r²SCAN-D4//ωB97X-D3(BJ) predicts that the gas-phase dissociative ionization e⁻ + SbH2(NHtBu) → SbH(NHtBu) + H⁺ + 2 e⁻ (remark: not checked against measurements) has a thermodynamic energy threshold E$_{thr}$ at 0 K of 16.15 eV.

HSE06 (partly with r²SCAN force constants) + T-matrix and Boltzmann transport predicts that an As$_{i}$ center in gallium nitride (GaN) (charge state +3, free-carrier scattering neglected, directionally averaged) (remark: the same calculation in r2SCAN missed its lab check on dopants that give free carriers; the defect's scattering is probably a little low) has a defect concentration n$_d$ that lowers κ$_L$ by 10% at 300 K of 2.8e+18 cm^-3 and a defect concentration n$_d$ that lowers κ$_L$ by 50% at 300 K of 4e+19 cm^-3.